Ag4CuNiGe2 in Pmm2 (on the lattice of Ag4CuNiSn2) was studied in PW91, where its electronic DOS in a window of about ±0.2 eV centered on the Fermi energy equals 0.361 states/eV per atom.
Within revTPSS, tetragonal Ba2FeNbO6 in P4/mmm ((001) plane strained biaxially by +3%, remaining dimensions unchanged) (remark: not the ground state) is found to have an electronic DOS in a window of about ±0.2 eV centered on the Fermi energy of 0.204 states/eV per atom, a spin polarization near the Fermi level of -45.82 % and a largest local spin magnetic moment μ_spin of 3.755 μ_B.
Within DFT-PBE, trigonal AlB3N2Sb2 in P3m1 is found to have an electronic DOS in a window of about ±0.2 eV centered on the Fermi energy of 0.149 states/eV per atom.
Zr2CN in R-3m (on the lattice of Ti2CN) was studied in DFT-PBEsol, where its electronic DOS in a window of about ±0.2 eV centered on the Fermi energy equals 0.214 states/eV per atom and its mean Fermi speed equals 9.157 10⁵ m/s.
Sn5Ge3 in Cm (Cm order with 75% unlike pairs) was studied in r²SCAN+D3(BJ), where its electronic DOS in a window of about ±0.2 eV centered on the Fermi energy equals 0.036 states/eV per atom.
monoclinic Ti4AlSiC2 in Pm (under an applied pressure of 5 GPa) was studied in DFT (r2SCAN), where its electronic DOS in a window of about ±0.2 eV centered on the Fermi energy equals 0.381 states/eV per atom.
monoclinic Nb3ZrCN3 in Pm (-1.2% biaxial strain parallel to (001)) was studied in DFT (r2SCAN), where its electronic DOS in a window of about ±0.2 eV centered on the Fermi energy equals 0.344 states/eV per atom.
Within DFT-PBEsol, cubic ThRh3 in Pm-3m is found to have an electronic DOS in a window of about ±0.2 eV centered on the Fermi energy of 0.853 states/eV per atom, a mean Fermi speed of 4.571 10⁵ m/s, a Hill-averaged shear modulus G_H of 86.78 GPa, a Young's modulus (Voigt–Reuss–Hill average) of 226.8 GPa, an elastic stiffness constant C11 of 293.8 GPa and an elastic stiffness constant C12 of 145.9 GPa.
Within DFT-PBE, an atomically thin sheet of HfVTe4 is found to have an electronic DOS in a window of about ±0.2 eV centered on the Fermi energy of 0.508 states/eV per atom, a spin polarization near the Fermi level of 55.47 % and a largest local spin magnetic moment μ_spin of 1.442 μ_B.
Within r²SCAN+rVV10, ReSSe in P-3m1 (+1% biaxial strain in the (0001) plane) is found to have an electronic DOS in a window of about ±0.2 eV centered on the Fermi energy of 0.659 states/eV per atom.
Within AM05, Ni3Si in Pm-3m (-1% biaxial strain in the (001) plane) (remark: doubtful) is found to have an electronic DOS in a window of about ±0.2 eV centered on the Fermi energy of 0.452 states/eV per atom.
Within DFT-PBE, monoclinic ZrTaSi2 in P21/m (-2.4% strain applied along the [001] axis) is found to have an electronic DOS in a window of about ±0.2 eV centered on the Fermi energy of 0.456 states/eV per atom, a ΔE vs. the undeformed cell of 5.500 meV atom⁻¹ and a uniaxial stress (tension positive) of -4.571 GPa.
monoclinic W3Pt in P2/m was studied in revPBE, where its electronic DOS in a window of about ±0.2 eV centered on the Fermi energy equals 0.759 states/eV per atom.
Within DFT (LDA), orthorhombic AuCuSn2 in Imm2 is found to have an electronic DOS in a window of about ±0.2 eV centered on the Fermi energy of 0.342 states/eV per atom.
orthorhombic WMo in Imma was studied in DFT-PBE, where its electronic DOS in a window of about ±0.2 eV centered on the Fermi energy equals 0.535 states/eV per atom, its mean Fermi speed equals 7.201 10⁵ m/s, its direction-averaged ω_p equals 7.604 eV and its directionally averaged resistivity–mean free path product equals 7.476 10⁻¹⁶ Ω m².
Within DFT (r2SCAN), an atomically thin sheet of LaI2 (biaxial strain ε_∥ = +3.2%) is found to have an electronic DOS in a window of about ±0.2 eV centered on the Fermi energy of 0.439 states/eV per atom, a ΔE vs. the undeformed cell of 22.01 meV atom⁻¹ and an avg. in-plane σ_2D (tension > 0) of 1.914 N/m.
trigonal Ta2WC3 in P-3m1 was studied in LDA (VWN), where its electronic DOS in a window of about ±0.2 eV centered on the Fermi energy equals 0.371 states/eV per atom.
rhombohedral Ti3Nb2N5 in R-3m ((10-10) plane strained biaxially by -3.6%, remaining dimensions unchanged) was studied in PW91, where its electronic DOS in a window of about ±0.2 eV centered on the Fermi energy equals 0.371 states/eV per atom.
Within DFT-PBE, tetragonal TiTaCo6 in P4/mmm is found to have an electronic DOS in a window of about ±0.2 eV centered on the Fermi energy of 1.119 states/eV per atom, a spin polarization near the Fermi level of -60.42 % and a largest local spin magnetic moment μ_spin of 1.099 μ_B.
Within GFN1-xTB (tight binding), a sheet of Nb3SnS8 is found to have an electronic DOS in a window of about ±0.2 eV centered on the Fermi energy of 0.852 states/eV per atom.
Within DFT-PBE, trigonal In3Te2S in P-3m1 (+0.75% biaxial strain parallel to (0001)) is found to have an electronic DOS in a window of about ±0.2 eV centered on the Fermi energy of 0.455 states/eV per atom, a ΔE vs. the undeformed cell of 0.642 meV atom⁻¹ and an average in-plane stress (tensile positive) of 0.429 GPa.
Within DFT-PBE, cubic RuCoAl2 in Fm-3m (remark: doubtful) is found to have an electronic DOS in a window of about ±0.2 eV centered on the Fermi energy of 0.497 states/eV per atom.
orthorhombic Ta3Al5 in Pmmm (sheared by +1.5% between the [010] and [001] axes) was studied in DFT-PBEsol, where its electronic DOS in a window of about ±0.2 eV centered on the Fermi energy equals 0.500 states/eV per atom, its ΔE vs. the undeformed cell equals 1.067 meV atom⁻¹ and its shear stress τ equals 1.420 GPa.
tetragonal LaCo2As2 in I4/mmm was studied in DFT-PBEsol, where its electronic DOS in a window of about ±0.2 eV centered on the Fermi energy equals 0.561 states/eV per atom, its spin polarization near the Fermi level equals 1.27 % and its largest local spin magnetic moment μ_spin equals 0.780 μ_B.